Computed values

5-layer stack of BN in Ab Bc Ca Bc Ca stacking, stacking order: bottom → top, anions: uppercase; HSE06-D3(BJ) on r2SCAN+rVV10 geometries (remark: not checked against measurements); Δφ (electrostatic potential in vacuum, above minus below) 227.5 mV; out-of-plane 2D polarisation (positive upwards) 2.014 pC/m
gas-phase reaction Cu(hfac)(cod) → Cu(cod) + hfac, cod: 1,5-cyclooctadiene, hfac: hexafluoroacetylacetonate; r2SCAN-D4//PBE0-D3(BJ) (remark: not checked against measurements); heat of reaction, ΔH, at 298 K 509.8 kJ mol⁻¹
tetragonal PbTiO₃ (P4mm), copper atom occupying a titanium lattice site (Cu_Ti); HSE06 hybrid DFT (remark: this charge state isn't settled); nearest-neighbor Cu-O distance (charge state -3) 2.00 angstrom; off-center displacement of Cu (charge state -3) 0.32 angstrom
Ga/Y co-substituted wurtzite AlN with cation-site fractions of 16.7% Ga and 16.7% Y, fully relaxed Al₃₂Ga₈Y₈N₄₈ supercell, one special quasi-random structure; r2SCAN+rVV10; ρ 4.187 g cm⁻³; effective polar phonon wavenumber perpendicular to c 579 cm-1; effective polar phonon frequency parallel to c 511 cm-1
gas-phase ion-pair formation e⁻ + TiCl3(NEt2) → TiCl2(NEt2)⁺ (rearranged) + Cl⁻ + e⁻; r2SCAN-D4//ωB97X-D3(BJ) (remark: not checked against measurements); thermodynamic threshold (T = 0 K) 7.85 eV
a-InGaZnO₄ with an OH site density of 6.9 sites/nm², reaction [C4H9S]* + HfCl4 → Cl* + [C4H9S]HfCl3 at a full inhibitor layer of butanethiol (bound by BuSH + OH* → C4H9S* + H2O; 5.2 per nm²), 1.16 nm² of surface per supercell; optB88-vdW//r2SCAN+rVV10 (remark: not checked against measurements; in the adsorbed product the ligand only bridges to the surface; one patch of a glass that a learned potential made; the slab has a lower form); ΔE, separated reactants → adsorbed products -0.97 eV
interstitial C at the coincidence interface of Si-terminated CoSi2(111) with β-Si3N4(0001), one solute atom per 0.49 nm², matched at 4:1 surface cells, rotated by 0°, Si3N4 strained by -1.2% and -1.2%; DFT (PBEsol) (remark: the same calculation in r2SCAN missed its lab check; an idealized interface, with no sites tried inside the Si3N4; the fracture surfaces are metastable; includes a transfer of charge that parted faces wouldn't have); Rice-Wang ΔW_sep per solute, solute retained on the cleaved Si₃N₄ surface (< 0 embrittling) -0.27 eV
gaseous HfOF, name: fluorooxohafnium; ωB97X-D3(BJ); harm. freq. (mode 1/3, ascending) 210 cm-1; harm. freq. (mode 2/3, ascending) 624 cm-1; harm. freq. (mode 3/3, ascending) 970 cm-1